First-principles data

Task: estimate the r²SCAN result for Mg3NiPt2In3 intermetallic (P-62m) (remark: metallic, and in good metals electrons carry most of the heat).
Answer: bulk/shear modulus ratio 2.62, speed of longitudinal sound waves 4.00 km s⁻¹, sound velocity vT (shear mode) 2.01 km s⁻¹, Debye velocity 2.26 km s⁻¹, characteristic Debye temperature Θ 257 K and minimum lattice thermal conductivity κ_min 0.65 W m⁻¹ K⁻¹